Simulation summary

1. NH2O⁻ etching step breaking the Si-H bond of Si(OH)-H on an edge of a ten-atom silicon cage cluster (H-capped, (100)-face-like), aqueous, extra explicit waters: 3, etchant: 1 M, mechanism: associative: LC-ωPBE-D3(BJ)/SMD//B3LYP-D4 (remark: this method missed its lab check) Gibbs energy of activation at 25 °C taken as the largest increase from the reactants or any preceding minimum 52.4 kJ mol⁻¹, lg(k/s⁻¹) per bond from Eyring theory at 25 °C and c(etchant) = 1 mol/L 3.6
2. single Ni atom adsorbed on a free-standing 2H-WS2 monolayer at +4% biaxial strain: r2SCAN+rVV10 stable charge state at midgap Fermi level 0.00 e
3. atomic Br adsorbed on Si(111), with one H on each top Si atom, areal density of adsorbates: 0.87 nm⁻²: HSE06-D3//r2SCAN+rVV10 (remark: not checked against measurements) E_slab+ads − E_slab − E_ads,free -1.05 eV, adsorption energy referenced to half a gas-phase Br2 molecule 0.11 eV
4. hydroxylated (1-102) surface of α-Al2O3 with OH coverages of 4.1 nm⁻² (terminal) and 4.1 nm⁻² (bridging), surface O atom (bonded to H and Al, and to Si of the adsorbate; donating an H bond to Cl; 0.2 Å above the adsorbate-free surface's top heavy atom) beside reacted SiCl4 (split into Cl3Si (on O) and Cl (on Al)), adsorbed at an areal density of 0.82/nm²: PBEsol ΔSCF on r2SCAN+rVV10 geometries (remark: its lab check passed, but had no case like this; other products may be lower) O 1s binding energy (referenced to the vacuum level of the adsorbate-free surface, calibrated to one measured line) 538.50 eV, ΔBE(O 1s) vs. the substrate peak 2.63 eV
5. gaseous SiF(NH2)2, name: diamidofluorosilicon: binary-encounter-Bethe (BEB) theory on Hartree-Fock orbitals with an ωB97M-V threshold (remark: this method missed its lab check) total electron ionization (EI) cross-section maximum 8.58 Å²
6. HfSiO4 (I41/amd), nearest-neighbor Y_Hf–H_i pair, lowest-energy configuration for each charge state: HSEsol (remark: not checked against measurements) lowest principal value of the force dipole tensor at defect charge q = 0 (positive when it dilates the crystal) 11.4 eV, intermediate eigenvalue of the elastic dipole tensor in charge state 0 (positive for lattice expansion) 14.1 eV, largest eigenvalue of the defect force-dipole tensor at charge 0 (positive when the defect expands the lattice) 16.2 eV
7. β-Si3N4(0001) with 6.0 Cl and 6.0 NH per nm², band of the antisymmetric Si-N stretch of NH bonded to two Si (mixed with the bend of NH bonded to two Si; 9 modes per cell), slab model with a cell area of 1.5 nm²: r2SCAN+rVV10 ⟨d⟩ of the stretching bonds 1.691 angstrom, Cartesian spring constant between the bonded atoms along the internuclear axis 22.8 eV/Å²
8. SiC (F-43m), magnesium on the silicon sublattice at the Si-core 90° Shockley partial dislocation, Burgers vector 1/6⟨112⟩, line along ⟨110⟩, glide plane (111), core structure: glide set, with the double-period reconstruction, one defect per 12.3 Å of line: DFT-r2SCAN (remark: not checked against measurements) ε(+1/0) − E_VBM,bulk at the core 0.66 eV, ε(0/-2) − E_VBM,bulk at the core 1.57 eV, ε(+1/0) − E_VBM in the bulk 0.21 eV, ε(0/-1) − E_VBM in the bulk 0.53 eV, ε(-1/-2) − E_VBM in the bulk 1.00 eV
9. vacant O site near the interface of orthorhombic-phase Hf0.5Zr0.5O2(100) on amorphous Al2O3, 5.9 Å into orthorhombic Hf0.5Zr0.5O2 from interface 1, site bonded to 1 Hf + 2 Zr: TASK (remark: one site in one model; a metastable level in HSE06; the same calculation in HSE06 missed its lab check) E_t − E_V (+1/0, o-Hf0.5Zr0.5O2) 3.73 eV, E_t − E_V (0/-1, o-Hf0.5Zr0.5O2) 4.65 eV, E_t − E_V (-1/-2, o-Hf0.5Zr0.5O2) 4.58 eV
10. amorphous indium gallium zinc oxide with an atomic ratio of In:Ga:Zn = 2:1:2, O atom (bonded to 1 In, 1 Ga and 2 Zn; 2.58 Å from the defect) at an O vacancy holding one H (charge -1; as H on metal; the missing O was bonded to 1 In, 1 Ga and 1 Zn; nearest metals Ga at 1.8 Å, Zn at 1.9 Å, Zn at 2.5 Å, In at 2.7 Å and Ga at 3.6 Å): HSE06 on r2SCAN geometries (remark: such values missed their lab check; a learned potential made the glass; it may ionize in a larger cell; metals trap two of the electrons, and in HSE06 such forms are almost never as stable as charge +1) C_Q(¹⁷O) -3.81 MHz
11. cubic In2O3, N_O center, charge state -1, free-carrier scattering neglected, defect concentration 1 × 10²⁰ cm⁻³: PBEsol (partly with r2SCAN force constants) + T-matrix and Boltzmann transport (remark: the same calculation in r2SCAN missed its lab check on dopants that give free carriers; the defect's scattering is probably a little low) κ_L at 200 K 21.6 W m-1 K-1, κ_L at 400 K 9.09 W m-1 K-1, κ_L at 600 K 6.02 W m-1 K-1
12. SiO2 layer on the 4H-SiC(11-20) surface, Si atom (bonded to 3 C at 1.87 to 1.93 Å and 1 Si at 2.44 Å; 2.1 Å from the defect's centre; 0.7 Å into the 4H-SiC from the interface) at an O vacancy with added H (charge +1; 0.7 Å into the amorphous SiO2 from the interface) in a stack: HSE06 ΔSCF (remark: atoms' shifts narrowly missed their lab check; one small model of the interface; the passivant doesn't stay bonded at the defect; the frozen core made Si's shifts 12% too large in test molecules) Si 2p XPS peak shift toward higher binding energy relative to the mean line inside defect-free 4H-SiC 0.70 eV
13. Pt2Si (I4/mmm), decohesion between adjacent (001) planes, fracture surfaces ending in Si and Pt layers respectively, originally 1.49 Å apart: DFT-r2SCAN bonds cut per unit area of the cleavage plane 38.6 per nm², longitudinal elastic constant normal to the plane 278 GPa
14. amorphous indium gallium zinc oxide with an atomic ratio of In:Ga:Zn = 10:1:1, O atom (of those within 4 Å) whose 1s level changes most at an O vacancy (charge +2): HSE06 on r2SCAN geometries (remark: such values missed their lab check; a learned potential made the glass; some sites aren't minima in HSE06; some sites include a lasting rearrangement of the glass) unsigned ¹⁷O QCC (C_Q), avg. of the 8 O(3 In, 1 Zn) sites 2.63 MHz, size of the quadrupole coupling C_Q of ¹⁷O, mean over the 10 sites where it's bonded to 4 In 2.48 MHz
15. monoclinic HfO2, nearest-neighbor Ca_Hf–N_O pair, lowest-energy configuration for each charge state: DD-r2SCAN (remark: its two charges lie on unlike sites or axes; not checked against measurements) trap level E_t − E_v (+2/+1) 1.97 eV, rate of change with pressure of E_T − E_V for the (+2/+1) level 7 meV/GPa, d[E_C − ε(+2/+1)]/dP 1 meV/GPa
16. monoclinic ZrO2(-111), hydroxylated with 2.3 nm⁻² terminal OH, 2.3 nm⁻² bridging OH and 2.3 nm⁻² H2O, reaction O-H* + AlMe2(OiPr) → O-AlMe(OiPr)* + CH4 (first ligand exchange), 1.33 nm² simulation cell: r2SCAN+rVV10 (remark: this method missed its lab check on barriers; other bonds change too) ΔE‡ (from the adsorbed state) 0.60 eV